Calculated properties

SCAN run on AgReS4 (space group I41/amd) finished: electron band mass = 2.61 m0